First-principles data

| Formula | Symmetry | Case | Method | Magnetic moment [μB per atom] |
|---|---|---|---|---|
| orthorhombic BaCr₂Ta₂O₉ | Cmc2₁ | - | PBE+U | 0.43 |
| NaLiFe2F6 | Amm2 | spins ferromagnetic | r2SCAN | 0.80 |